Compound; Symmetry; System; Method; Remark; Atomic volume [A^3/atom]
rhombohedral cobalt monoaluminide; R-3m, #166; spin-polarized, FM; r²SCAN; doubtful; 12.4
Ba2SrHf3O9; P4/mmm; -; MACE-MPA-0 (machine-learned potential); -; 14.6
trigonal niobium titanium tungsten nitride (NbTi2W3N6); P3m1, #156; -; SCAN; -; 10.0
HgPbO3; R32; -2% biaxial strain in the (0001) plane; PET-OMAD-S (machine-learned potential); -; 14.4